Simulation summary

tetragonal Ca3In2O6 (I4/mmm, No. 139) by DFT-HSE06 => calculated direct gap Eg,dir 3.482 eV, hole effective mass mh* harmonically averaged over directions 0.843 mₑ
Pd2Ni (P-3m1) by PET-OMat-S (machine-learned potential) (remark: without LO-TO splitting) => highest phonon wavenumber at q = 0 (without LO–TO splitting) 236 cm^-1
tetragonal Mg5Sn3 (P4/mmm, No. 123), with the lattice vectors of Cd5Sn3 by DFT-r2SCAN => bulk modulus B0 41 GPa
ZnPb2S2Se (C2) by r²SCAN0 => calculated Eg 1.7 eV
SnZn7S7Se (P3m1) by optB88-vdW => V/N 22 A^3/atom
orthorhombic SrHfO3 (Cmcm, No. 63) by mBEEF => calculated Eg 4.0 eV; vs expt.: SrHfO3 (cubic perovskite, Pm-3m): band gap = 6.1 eV
Pt3Cu5 (I-4m2) by DFT-PBEsol => V/N 13 A^3/atom
orthorhombic W3SiC (Cmcm, No. 63) by PET-OMAD-S (machine-learned potential) (remark: without LO-TO splitting) => highest phonon wavenumber at q = 0 (without LO–TO splitting) 796 cm^-1
GdVO4 (I41/amd), +0.5% uniaxial strain along [110] by DFT-PBEsol => net magnetic moment μ 1.2 μB/atom
N (P63/mmc), +2% biaxial strain in the (0001) plane, other dimensions held by HSE06+D3 => CBM effective mass 1.66 mₑ
Nb2TaW6 (C2/m) by DFT-r2SCAN => V/N 16 A^3/atom
monoclinic IrNiCu2 (C2/m, No. 12), +2% (100) biaxial strain by vdW-DF-cx => electronic density of states near the Fermi level (within about 0.2 eV) 1.098 states/eV per atom, Fermi velocity averaged over the Fermi surface 2.614 10⁵ m/s